reaction Ni(CH3CH(CH2)CH3)Cl* + H* → NiCl* + CH3CH(CH3)CH3* on Al-terminated NiAl(100)
functional: optB88-vdW//rev-vdW-DF2
remark: this method puts whole depositions too far uphill
energy of reaction with all species adsorbed separately: 0.36 eV

SiOC(CH$_{3}$)(CHC(CH$_{3}$)(O))* → acac* + Si* on the Ir(100) surface, acac: acetylacetonate
functional: r²SCAN+rVV10//rev-vdW-DF2
remark: not checked against measurements
energy of reaction with all species adsorbed separately: -0.32 eV

the reaction Al(CH3)3* → Al(CH3)2* + CH3* on Al-terminated Al3Ta(110) precovered with 8.6 CH3O per nm², 1.4 nm² cell
functional: optB88-vdW//rev-vdW-DF2
remark: this method puts whole depositions too far uphill; an adsorbed state may be short-lived; the surface itself rearranges; the layer rearranges into a higher form than its reference, and a lower one may exist; the layer has a lower arrangement that the search missed
energy of reaction with all species adsorbed separately: -0.32 eV

Si$_{2}$H$_{6}$* dissociation to SiH$_{3}$SiH$_{2}$* + H* on Cl/Rh(211) with 5.6 Cl atoms/nm², 1.07 nm² surface supercell
functional: r²SCAN+rVV10//rev-vdW-DF2
remark: not checked against measurements; an adsorbed state may be short-lived; only a state on top of the layer, and a chemisorbed one may have been missed; it may split as it lands; a bond is so stretched that an adsorbate may be little more than its pieces; the slab's lower magnetic state isn't used
energy of reaction with all species adsorbed separately: -2.53 eV

the reaction Pt(CH3)2(CO)2* → Pt(CH2)(CH3)(CO)2* + H* on Pt(111)
functional: optB88-vdW//rev-vdW-DF2
remark: this method puts whole depositions too far uphill; a bond is so stretched that an adsorbate may be little more than its pieces; a ligand is bound by another atom than usual
energy of reaction with all species adsorbed separately: -0.12 eV

reaction Al(EtCp)I* → Al(EtCp)* + I* on Al-terminated Ni2Al3(10-11)
functional: r²SCAN+rVV10//rev-vdW-DF2
remark: this method puts whole depositions too far uphill
energy of reaction with all species adsorbed separately: -0.31 eV

reaction Co(tmeda)Cl* → CoCl* + tmeda* on Co/Si-terminated CoSi2(110), tmeda: tetramethylethylenediamine
functional: RPBE//rev-vdW-DF2
remark: this method puts whole depositions too far uphill
energy of reaction with all species adsorbed separately: -0.58 eV

hydroxylated α-cristobalite SiO$_{2}$(101) (single silanols, 4.9 OH/nm²), reaction Zn-O-H* + SiH(NMe2)3 → Zn-O-SiH(NMe2)2* + HNMe2 (next cycle's ligand exchange; following O-H* + ZnMe2 → O-ZnMe* + CH4 and then O-ZnMe* + H2O → O-Zn(OH)* + CH4; the grafted Zn is bonded to one O and one OH of the surface), 1.63 nm² surface cell
functional: r²SCAN+rVV10
remark: not checked against measurements; the by-product is still bonded; the reference surface relaxed to a lower form
ΔE$_{rxn}$ from separated reactants to products still adsorbed on the surface: -0.73 eV
energy required to desorb the gaseous product: 0.04 eV

(0001)-oriented β-Si$_{3}$N$_{4}$ covered by NH$_{2}$ and NH species at respective areal densities of 6.0 and 6.0 per nm², etch step (*N)SiF3 + H2S(g) → *NH + SiF3(SH)(g) (H2S breaking the last Si-N back bond; once the site has reacted with 2 HF; the site also has a dative bond), 1.50 nm² supercell
functional: HSE06-D3(BJ)//r²SCAN+rVV10
remark: not checked against measurements; other bonds change too; the reference surface relaxed to a lower form
energy of the separated products relative to the separated reactants: 0.37 eV
E(adsorbed products) − E(separated reactants): -0.51 eV
E$_{des}$ of the gaseous product: 0.88 eV

hydroxylated β-Ga$_{2}$O$_{3}$(010) with 5.8 terminal and 5.8 bridging OH/nm², reaction O-H* + Ta(NMe2)5 → O-Ta(NMe2)4* + HNMe2 (first ligand exchange), surface cell area 1.37 nm²
functional: HSE06-D3(BJ)//r²SCAN+rVV10
remark: not checked against measurements; other bonds change too
overall reaction energy, from separated reactants to separated products: -0.82 eV
reaction energy to the adsorbed product state, referenced to the separated reactants, before desorption: -1.27 eV
ΔE$_{des}$ of the gaseous product: 0.45 eV

reaction Ti(N(CH3)2)4* → Ti(CH3NCH2)(N(CH3)2)3* + H* on Si/Ti-terminated C54-TiSi2(131) (axes a < b < c)
functional: r²SCAN+rVV10//rev-vdW-DF2
remark: this method puts whole depositions too far uphill
energy of reaction with all species adsorbed separately: -0.29 eV

amorphous SnO2, reaction Sn-O + H2 → Sn-H + H-O of one molecule with one Sn-O bond, at one 1.93 Å bond picked for a low transition state and for a low product, with the attacked Sn bonded to 5 O, and the leaving O to 2 Sn at an angle of 128° to the bond
functional: PBE0-D3(BJ) on r²SCAN+rVV10 geometries
remark: the same calculation in r2SCAN+rVV10 missed its lab check on reaction energies; a learned potential made the glass; the search is unsure in glasses with a metal; reducing the cations instead may be far more favourable; the attacked bond doesn't fully break
product-state energy with the free molecule plus empty glass as the zero of energy (negative = more stable): -0.85 eV

Nb$_{2}$O$_{5}$ (amorphous), reaction Nb-O + H2S → Nb-SH + H-O of one molecule with one Nb-O bond, one bond selected for low E$_{TS}$, r = 3.39 Å, CN(attacked Nb) = 5 O, CN(leaving O) = 2 Nb, θ(Nb–O–Nb) = 113° and 134° relative to the bond
functional: r²SCAN on r²SCAN+rVV10 geometries
remark: the same calculation in r2SCAN+rVV10 missed its lab check on reaction energies; a learned potential made the glass; other bonds change too; the search is unsure in glasses with a metal; the attacked bond doesn't fully break; counted from a lower form of the glass
product-state energy with the free molecule plus empty glass as the zero of energy (negative = more stable): -0.16 eV

chlorine transfer from adsorbed SiCl₂CH₃ to the Si-terminated HfSi(210) surface (b < c < a setting) to form adsorbed SiClCH₃
functional: r²SCAN+rVV10//rev-vdW-DF2
remark: not checked against measurements
energy of reaction with all species adsorbed separately: -0.25 eV

GaP(001)-(2×4) with mixed dimers and no other adsorbates, reaction AsH3(g) + Cl* → AsH2* + HCl(g) (exchange with a surface group; the molecule's H atom bonds to the surface group's Cl atom, and the rest of the molecule stays on the surface) at a surface Ga atom, with H bonded to a neighboring P, cell area 2.36 nm²
functional: RPBE//r²SCAN+rVV10
remark: not checked against measurements
energy of the separated products relative to the separated reactants: 0.54 eV
ΔE$_{rxn}$ from separated reactants to products still adsorbed on the surface: 0.51 eV
energy required to desorb the gaseous product: 0.03 eV

the reaction HCOOH* → HCOO* + H* on Ru(0001) precovered with 5.9 CO per nm², 1.02 nm² cell
functional: optB88-vdW//rev-vdW-DF2
remark: not checked against measurements
energy of reaction with all species adsorbed separately: -0.93 eV

cleavage of AlBrI$_{3}$* into AlBrI$_{2}$* + I* on a D0₂₃ ZrAl$_{3}$(110) slab terminated by Al
functional: rev-vdW-DF2
remark: this method puts whole depositions too far uphill
energy of reaction with all species adsorbed separately: -1.36 eV

surface reaction SiH$_{3}$Cl* → SiH$_{2}$Cl* + H* over PtSi(011), Si-terminated, axes b < a < c, with a preadsorbed Si density of 15.8 per nm², 1.58 nm² surface supercell
functional: optB88-vdW//rev-vdW-DF2
remark: not checked against measurements; the surface itself rearranges; the layer rearranges into a lower form than its reference; an adsorbed state may be short-lived; the search may have missed a lower arrangement of the layer
energy of reaction with all species adsorbed separately: -1.44 eV

amorphous SiO$_{2}$ (OH/Si = 1/6, modeled as Si$_{36}$O$_{75}$H$_{6}$), reaction Si-O + HBr → Si-Br + H-O of one molecule with one Si-O bond, at a typical Si–O–Si linkage of 156°, breaking bond 1.61 Å, target Si bonded to 4 O, leaving O to 2 Si
functional: r²SCAN+rVV10
remark: this method missed its lab check on reaction energies; the glass is a bond-switching model
product-state energy with the free molecule plus empty glass as the zero of energy (negative = more stable): 1.03 eV

the reaction Cu(hfac)2* + H* → Cu(hfac)* + Hhfac* on Cu(111), Hhfac: hexafluoroacetylacetone (enol), hfac: hexafluoroacetylacetonate
functional: r²SCAN+rVV10//rev-vdW-DF2
remark: this method puts whole depositions too far uphill
energy of reaction with all species adsorbed separately: 0.53 eV

surface step cyclo-CH$_{2}$CH$_{2}$CH$_{2}$CH$_{2}$CH$_{2}$CH$_{2}$CHCH* → cyclo-CH$_{2}$CH$_{2}$CH$_{2}$CHCH$_{2}$CH$_{2}$CHCH* + H* on θ-CuAl$_{2}$(101) (Al/Cu termination)
functional: r²SCAN+rVV10//rev-vdW-DF2
remark: not checked against measurements
energy of reaction with all species adsorbed separately: 0.09 eV

H loss from adsorbed cyclo[C(CH$_{3}$)(SiH)CHCHCHCH] to give adsorbed cyclo[C(CH$_{3}$)(Si)CHCHCHCH] and adsorbed H on Sc/Si-terminated ScSi(010) (axes ordered c < a < b)
functional: r²SCAN+rVV10//rev-vdW-DF2
remark: not checked against measurements
energy of reaction with all species adsorbed separately: -0.18 eV

α-AlF$_{3}$(01-12), five-coordinated site, ligand transfer F* + AlCl(CH3)2 → Cl* + AlF(CH3)2, which hands Cl to a top Al atom (originally bonded to 5 F), surface unit cell of 1.92 nm²
functional: RPBE//r²SCAN+rVV10
remark: not checked against measurements; the ligand ends on another atom
E(separated products) − E(most strongly bound state found): 1.67 eV

Ge(111) covered by 1 ML H (one per top Ge atom), etch step (*Ge)GeH3 + H(g) → *Ge• + GeH4(g) (H• breaking the last Ge-Ge back bond), surface unit cell of 1.25 nm²
functional: r²SCAN+rVV10
remark: not checked against measurements
net reaction energy including product desorption, relative to the separated reactants: -1.04 eV
reaction energy to the adsorbed products, referenced to the separated reactants, excluding desorption: -1.21 eV
energy change on desorption of the gaseous product: 0.17 eV